Simulation summary

[HSE06] wurtzite AlN (P63mc), Hf on Al's site next to Hf on Al's site, charge 0, spin 1, about Cs symmetry, nucleus: Al with 4 N at 1.85 to 1.90 Å, 3.03 Å from the atom with the most spin (remark: the ground state is unsure): ²⁷Al nuclear quadrupole coupling constant (NQCC) = -3.44 MHz, nuclear quadrupole coupling asymmetry η = 0.51, spin-up minus spin-down electron count in the atom's Voronoi cell = 0.041 electrons, Ns↑ − Ns↓ in the atom's PAW sphere = 0.002 electrons, p-projected spin magnetization within the atom's PAW sphere = 0.002 electrons, d-orbital spin population in the atom's PAW sphere = 0.006 electrons